Simulation summary

With LDA, we obtain for Pd substituting for Ag (next to 5 Ag and 7 Al) in Ag4Al5 [C2/m] (1 in 12) a density of electronic states g(E) within roughly 0.4 eV on either side of the Fermi level of 0.310 states/eV per atom.
Calculations on the Nb_Si defect in tetragonal Pt2Si (site fraction 1/8) with PBEsol yield a density of electronic states g(E) within roughly 0.4 eV on either side of the Fermi level of 0.294 states/eV per atom.
Calculations on Pt2PdAl [Fmmm] with r2SCAN yield a density of electronic states g(E) within roughly 0.4 eV on either side of the Fermi level of 0.521 states/eV per atom.
With LDA, we obtain for the Pb_In defect in InIr2W [No. 123] (site fraction 1/8) a density of electronic states g(E) within roughly 0.4 eV on either side of the Fermi level of 0.487 states/eV per atom.
With r2SCAN+SOC, we obtain for the v_Bi (q = 0) defect in Rh6B2Sn3Bi2 [No. 189] (periodic cell with 26 atoms) a density of electronic states g(E) within roughly 0.4 eV on either side of the Fermi level of 0.379 states/eV per atom.
With r2SCAN+SOC, we obtain for the Sb_Pd defect in face-centered cubic Pd (site fraction 1/27) a density of electronic states g(E) within roughly 0.4 eV on either side of the Fermi level of 1.441 states/eV per atom.
With HSE06, we obtain for Cu2Au2Pt3 [No. 2] a density of electronic states g(E) within roughly 0.4 eV on either side of the Fermi level of 0.389 states/eV per atom.
With LDA, we obtain for MoSi2-type PdTi2 [No. 139] a density of electronic states g(E) within roughly 0.4 eV on either side of the Fermi level of 0.748 states/eV per atom.
With r2SCAN+rVV10, we obtain for the Se_P defect in Fe2SrP4 [No. 139] (site fraction 1/16) a density of electronic states g(E) within roughly 0.4 eV on either side of the Fermi level of 0.521 states/eV per atom.
With BEEF-vdW, we obtain for Ge substituting for Cu (site 3 of 3) in eta2-AlCu [C2/m] (1 in 15) a density of electronic states g(E) within roughly 0.4 eV on either side of the Fermi level of 0.254 states/eV per atom.
Calculations on the Cu_Ni defect (11-fold site) in HfNi6Ge4 [No. 187] (site fraction 1/18) with HSE06 yield a density of electronic states g(E) within roughly 0.4 eV on either side of the Fermi level of 0.343 states/eV per atom.
With WC, we obtain for Ni substituting for Co in Mg4Co [C2/c] (1 in 6) a density of electronic states g(E) within roughly 0.4 eV on either side of the Fermi level of 0.549 states/eV per atom, a spin polarization ratio near the Fermi energy of -30.03 %, a total magnetic moment per cell of 4.375 μB and a largest local spin magnetic moment μ_spin of 1.054 μB.